Calculations on an In atom (bonded to 5 O at 2.06 to 2.23 Å) in a-InGaZnO₄ (low density, 5.53 g/cc) (pristine, quenched model 2) with HSE06 on r2SCAN geometries (remark: such values missed their lab check, which had only other elements; a learned potential made the glass) yield a quadrupole coupling C_Q of ¹¹⁵In of 314 MHz.